Computed values

With r²SCAN, we obtain for Cd2TeS (space group Cm) a volume of 30.0 Å^3/atom.